First-principles data

Calculations on a regular Si-N bond near the interface of nitrided SiO2 on 4H-SiC(11-20) (0.8 Å into the 4H-SiC from interface 1, total charge 0, reaction: Si-N + H2 → Si-H + H-N) with HSE06 + transition-state theory with a kT/h prefactor (remark: one path at one site in one model; not checked against measurements) yield a lg(kf/s⁻¹), ZPE-corrected, at 125 °C of -13.6, a lg(kf/s⁻¹), ZPE-corrected, at 400 °C of -2.5, a log10 of the ZPE-corrected reverse rate constant in s⁻¹ at 125 °C of 2.1 and a log10 of the ZPE-corrected reverse rate constant in s⁻¹ at 400 °C of 6.8. Calculations on a Si dangling bond (backed by three Si, a model of the Pb1 centre) near the interface of Si(001) surface covered with SiO2 (0.6 Å into the Si from interface 2, total charge 0, reaction: Si-H + HCl → Si-Cl + H2) with HSE06 + transition-state theory with a kT/h prefactor (remark: one path at one site in one model; not checked against measurements) yield a lg(kf/s⁻¹), ZPE-corrected, at 125 °C of 0.0, a lg(kf/s⁻¹), ZPE-corrected, at 400 °C of 5.5, a log10 of the ZPE-corrected reverse rate constant in s⁻¹ at 125 °C of -8.5 and a log10 of the ZPE-corrected reverse rate constant in s⁻¹ at 400 °C of 0.5. Calculations on a Si dangling bond (backed by two Si and one Ge, a centre of the Pb family) near the interface of Si0.75Ge0.25(001)/SiO2 interface with Si0.75Ge0.25 pseudomorphically strained to Si (0.9 Å into the Si0.75Ge0.25 from interface 1, total charge +1, reaction: Si-H + H in a bond of the channel → bare Si + H2) with HSE06 + transition-state theory with a kT/h prefactor (remark: one path at one site in one model; the reactants have a lower arrangement; this method missed its lab check) yield a lg(kf/s⁻¹), ZPE-corrected, at 125 °C of 2.3 and a lg(kf/s⁻¹), ZPE-corrected, at 400 °C of 6.9. Calculations on host-network oxygen near the interface of a-InGaZnO4 covered by a-SiO2 (model 2) (6.6 Å into the amorphous InGaZnO4 from interface 1, total charge +1, reaction: O-H → H on another O, sought towards the channel's middle) with HISS + transition-state theory with a kT/h prefactor (remark: one path at one site in one model; not checked against measurements) yield a lg(kf/s⁻¹), ZPE-corrected, at 125 °C of 10.8, a lg(kf/s⁻¹), ZPE-corrected, at 400 °C of 11.9, a log10 of the ZPE-corrected reverse rate constant in s⁻¹ at 125 °C of -14.7 and a log10 of the ZPE-corrected reverse rate constant in s⁻¹ at 400 °C of -3.2.